Computed values

C trapped at a vacancy in Co (P63/mmc) (ferromagnetic, C next to 5 Co, including the vacancy's formation, C taken from diamond) was studied in RPBE (remark: not checked against measurements), where its solution energy without ZPE correction equals 2.29 eV. Within LAK on r2SCAN geometries, rutile GeO2 (P42/mnm) with Zr on 2.08% of the Ge sites (7.5×10²⁰ cm⁻³) (periodic array of neutral dopants, at the undoped r2SCAN lattice, no spin-orbit coupling) (remark: not checked against measurements) is found to have an electron–dopant scattering potential (rms matrix element × cell volume) for states 0.62 Å⁻¹ apart and 1.07 eV from the band edge of 12 eV Å³. Within r2SCAN on HSE06 geometries, an oxygen atom occupying a nitrogen lattice site neighboring a boron vacancy in BN (F-43m) (charge 0, spin 1, about C3v symmetry, nucleus: B with 4 N at 1.56 Å, 2.89 Å from the atom with the most spin, mean of 3 alike) is found to have a ¹¹B nuclear quadrupole coupling eQV_zz/h of -0.04 MHz and a site spin magnetisation (Voronoi-cell integration) of -0.002 electrons. Within r²SCAN, B substituting for Si at the coincidence interface of C54 TiSi2(001) with Ta-terminated WC-type TaN(0001) (one solute atom per 1.38 nm², matched at 7:19 surface cells, rotated by 4.2°, TaN strained by -1.2% and -1.8%, with a the shortest axis and c the longest) (remark: this method missed its lab check; an idealized interface, with no sites tried inside the TaN; the host has moments that may be an artifact; the conductor would break within itself first) is found to have a Rice-Wang embrittlement energy per solute atom, signed negative for embrittlers and positive for cohesion enhancers, solute ending up on the TaN fracture surface of 0.10 eV and a solute effect on work of separation, ΔW_sep per unit area, solute on the TaN cleavage surface of 0.01 J m-2. Ir(cyclo[CCH2CH2CHCHCH2CH2CH])(EtCp)* ⟶ Ir(EtCp)* + cyclo[CCH2CH2CHCHCH2CH2CH]* over iridium(211) was studied in RPBE//rev-vdW-DF2 (remark: an adsorbate's ring lies on the surface, and has nearly left its metal; the saddle has no imaginary mode on a rigid slab), where its transition-state energy relative to the adsorbed reactant equals 0.22 eV. Within HSE06, a phosphorus atom occupying a silicon lattice site neighboring a titanium atom occupying a hafnium lattice site in zircon-type HfSiO4 (charge -2, spin 1/2, about C1 symmetry, nucleus: O with 1 P at 1.57 Å, 1 Hf at 2.10 Å and 1 Ti at 2.55 Å, 2.55 Å from the atom with the most spin) is found to have a ¹⁷O principal hyperfine coupling constant (smallest in magnitude) of -4.94 MHz, a ¹⁷O principal hyperfine coupling constant (middle by magnitude) of -5.09 MHz, a ¹⁷O HFC principal value A_ii (greatest in magnitude) of -7.28 MHz and an A_iso^core(¹⁷O) of 0.01 MHz. initially bare rutile SnO2(110), after adsorbing 4.7 HF per nm² (1.29 nm² cell) was studied in r2SCAN+rVV10 (remark: sensitive to the slab's thickness), where its N_broken (back bonds, per cell) equals 0. the reaction HCOOH* → COOH* + H* on Ru(0001) precovered with 0.6 p-cymene per nm² (1.59 nm² cell, cymene: p-cymene) was studied in harmonic transition-state theory on optB88-vdW//rev-vdW-DF2 (remark: the same calculation in rev-vdW-DF2 missed its lab check on clean surfaces' barriers), where its 200 °C forward rate constant, log10(k/s⁻¹) equals 9.8, its 300 °C forward rate constant, log10(k/s⁻¹) equals 10.3, its 400 °C forward rate constant, log10(k/s⁻¹) equals 10.6 and its 300 °C reverse rate constant per site at unit coverages, log10(k/s⁻¹) equals 3.1. Within CCSD(T)//ωB97X-D3(BJ), the gas-phase ligand exchange Al(CH3CH(CH3)O)(CH3)2 + GeH4 → AlH(CH3)2 + GeH3OCH(CH3)2 (remark: not checked against measurements) is found to have a heat of reaction ΔH at 298 K of 121.5 kJ mol⁻¹. The band of the umbrella of CH3 bonded to C (6 modes per cell) at the reacting site after the step O-H* + Hf(OiPr)4 → O-Hf(OiPr)3* + iPrOH on (101)-oriented alpha-cristobalite SiO2 with 4.9 Q3 Si-OH surface sites per nm² (lateral cell size 1.6 nm²) was studied in r2SCAN+rVV10 (remark: such values missed their lab check in r2SCAN+rVV10; the product may have lower forms), where its mean harmonic wavenumber weighted by IR intensity equals 1387 cm^-1. Within binary-encounter-Bethe (BEB) theory on G0W0 levels//ωB97X-D3(BJ), gaseous HSO2 (name: hydridodioxosulfur) (remark: not checked against measurements) is found to have a total cross section for ionization by electron impact at 12 eV of 0.0547 Å², a total cross section for ionization by electron impact at 15 eV of 0.441 Å², a total cross section for ionization by electron impact at 20 eV of 1.55 Å², a total cross section for ionization by electron impact at 30 eV of 3.53 Å², a total cross section for ionization by electron impact at 50 eV of 5.48 Å² and a total cross section for ionization by electron impact at 70 eV of 6.12 Å². Within RPBE on rescaled r2SCAN geometries, a free-standing (100) slab, 1.5 nm thick, of Nb3Al (Pm-3n) (slab of 11 atomic layers ending in aluminum/niobium planes on both sides) (remark: this method missed its lab check on elements' work functions) is found to have a Φ of 4.05 eV. Within r2SCAN-D4//ωB97X-D3(BJ), the gas-phase protolysis Pt(CH3)3Cp + HBr → Pt(CH3)2CpBr + CH4 (remark: the same calculation in ωB97M-V missed its lab check on activation energies) is found to have a ΔH_TS (298 K, singlet, step 1 of 2, vs. separated reactants) of 81.5 kJ mol⁻¹. Within LAK with a full core hole on r2SCAN geometries, an O atom (neighbours In at 2.05 Å (which has 4 O), In at 2.19 Å (5 O), In at 2.22 Å (6 O)) in a-In-Ga-O (cation ratio In:Ga = 1:1) (defect-free, melt-quenched sample 6, broadened by 1 eV, energy scale aligned to the experimental peak of ZnO) (remark: not checked against measurements; a learned potential made the glass) is found to have an oxygen K-edge photoabsorption cross section at peak 1 of 3 of 0.85 Mb, a peak absorption cross section at the oxygen K edge (2nd peak out of 3) of 0.77 Mb and an O K-edge NEXAFS cross section at the 3rd of 3 maxima of 0.40 Mb. Cu substituting for Si at the coincidence interface of B20 CoSi(001) with Ta-terminated WC-type TaN(0001) (substituting for Si 1.1 Å from the interface plane, one solute atom per 1.54 nm², matched at 8:21 surface cells, rotated by 0°, TaN strained by -0.5% and -1.5%) was studied in r²SCAN (remark: not checked against measurements; an idealized interface, with no sites tried inside the TaN; r2SCAN probably overstates its magnetism; the host has moments that may be an artifact; the interface was relaxed in a higher electronic state), where its solute binding energy relative to a substitutional site in bulk CoSi, negative if bound equals -0.59 eV. substitutional Sc at a top-layer Al site of the Al-terminated γ-TiAl(110) surface (indexing convention: 4 atoms per unit cell) was studied in RPBE on rescaled rev-vdW-DF2 geometries (remark: the same calculation in rev-vdW-DF2 missed its lab check on pure metals), where its formation energy of substitutional Sc on the Al site (referenced to the elemental solids) equals 0.20 eV and its energy of the impurity at this site relative to the same kind of site 5.5 Å deep (negative means more stable here) equals -1.37 eV.